crystal; space group; system; method; remark; result
tetragonal Mn6GaGe; P4/mmm; -2% biaxial strain in the (100) plane; hybrid DFT (HSE06); -; "N(E) within ~0.2 eV of E_F 0.339 states/eV per atom; DOS spin polarization near E_F 18.71 %; largest atomic spin magnetic moment 4.483 μB"
monoclinic Pb3ZrTi2O9; Pm; -; DFT-PBEsol; -; average volume per atom 13.2 A^3/atom
trigonal Ag2SrO2; P-3m1; on the lattice of Na2SrO2; DFT-PBEsol; -; "elastic modulus C33 127.2 GPa; elastic modulus C44 47.15 GPa; VRH Poisson's ratio 0.367; longitudinal acoustic velocity (polycrystalline average) 4.545 km/s; transverse elastic wave velocity in the polycrystal 2.082 km/s; Debye temperature from elastic constants 282.9 K"
orthorhombic Ca2LaPt2PdGa3; Amm2; at 3 GPa; SCAN+rVV10; -; average volume per atom 19.3 A^3/atom
trigonal Mo2Ru; P-3m1; -; vdW-DF; -; N(E) within ~0.2 eV of E_F 1.240 states/eV per atom
Pb3ZrTiRuO9; Amm2; +1.2% biaxial strain in the (100) plane; MACE-MPA-0 (machine-learned potential); -; average volume per atom 13.9 A^3/atom
tetragonal PbCuSeF; P4/nmm; -; hybrid DFT (HSE06); -; E_f -1.15 eV/atom
hexagonal Fe6AlGaSi4; P6/mmm; -; HISS; doubtful; average volume per atom 14.1 A^3/atom
monoclinic Mn3FePb2F12; C2; -; DFT (r2SCAN); -; E_f -2.67 eV/atom
tetragonal Ba2CaReO6; -; -; DFT-PBEsol; -; D_calc 6.902 g cm⁻³
tetragonal Cr2Co3Cu; P4/mmm; -; SevenNet-0 (machine-learned potential); -; "elastic modulus C44 78.17 GPa; VRH Poisson's ratio 0.362; longitudinal acoustic velocity (polycrystalline average) 5.155 km/s; transverse elastic wave velocity in the polycrystal 2.399 km/s; Debye temperature from elastic constants 360.1 K"
Hf4PtGa; I422; -; BLYP; -; N(E) within ~0.2 eV of E_F 1.007 states/eV per atom
Au2ScInS4; P2221; -; optPBE-vdW; doubtful; hole effective mass (harmonic mean over directions) 0.760 m₀
cubic Sc2RuPd; Fm-3m; -; PET-MAD-S 1.6 (machine-learned potential); -; bulk modulus 120 GPa
IrCo5Ag2; Amm2; +1% uniaxial strain along [001], other dimensions held; DFT-PBEsol; -; "N(E) within ~0.2 eV of E_F 1.184 states/eV per atom; DOS spin polarization near E_F -66.07 %; largest atomic spin magnetic moment 1.861 μB; E(ε) − E(0) 1.106 meV atom⁻¹; uniaxial stress σ (positive in tension) 2.658 GPa"
tetragonal MnRu4Pb3; I4/mmm; -; DFT-PBEsol; -; "N(E) within ~0.4 eV of E_F 0.638 states/eV per atom; largest atomic spin magnetic moment 3.479 μB"